* Cu-Al compound CuAl (Pm-3m): r2SCAN meta-GGA calculated energy band gap 0.0 eV; vs measured: CuAl (body-centered orthorhombic): band gap = 0 eV (metallic, no gap)
* scheelite-type BaWO4 (I41/a): DFT (PBEsol) atomic volume 17 Å3/atom
* Ag3Au3Sn2 (Pmm2), 1 + 1 superlattice: v2-sregTM reflectance at 589 nm 74.70 %, n at 589 nm 1.940, Im(ñ) at 589 nm 4.694, n at 193 nm 1.148, Im(ñ) at 193 nm 1.613
* Pd-Al-Cu compound Pd$_{2}$AlCu (Pmmm), periodic 3/3 multilayer: SevenNet-0 (machine-learned potential) Hill-averaged shear modulus G$_{H}$ 31.71 GPa, polycrystalline Young's modulus (Hill) 89.25 GPa, ν$_{H}$ 0.407, polycrystalline longitudinal sound velocity 4.763 km/s, polycrystalline transverse sound velocity 1.883 km/s, Debye temperature derived from elastic moduli 263.1 K
* PbSnSe2, sheet, two layers, turned 180°, Pb over Se: HSE06 hybrid DFT (remark: doubtful) E$_{vac}$ − E$_{F}$ 5.5 eV
* Fe2CoAl2Ga2 (Fmmm), 1 + 1 superlattice: OFR2 calculated energy band gap 0.0 eV
* KNbO3 (Amm2): HSE06 hybrid DFT a-axis length 3.946 Å, b-axis lattice constant 5.714 Å, lattice parameter c 5.746 Å, density ρ 4.615 g/cm3, mean nearest-neighbor separation 2.057 Å, average distance between K and its 12 nearest neighbours 2.842 Å; vs measured: a = 4.007 Å (perovskite, on the paper's own axes), density = 4.617 g/cm³ (orthorhombic)
* Ba2AgIrS4 (C2/m), 1 + 1 superlattice: HSE06 hybrid DFT heat of formation -1.1 eV per atom
* MgSnO$_{3}$ (magnesium metastannate) (Cmcm): r2SCAN meta-GGA median photon energy of the optical transitions 9.893 eV
* HfTiWAl2Ga (P2/m), 2 + 2 superlattice: r2SCAN meta-GGA average distance between Hf and its 16 nearest neighbours 3.097 Å, average distance between Ti and its 16 nearest neighbours 3.079 Å
* Cs$_{2}$CAs$_{2}$ (C2/m): DFT (PBEsol) highest Γ-point phonon frequency of the simulation cell 1107 1/cm
* ordered TlAgSe$_{0.5}$S$_{0.5}$ (P4mm), periodic 1/1 multilayer: r2SCAN meta-GGA calculated energy band gap 0.7 eV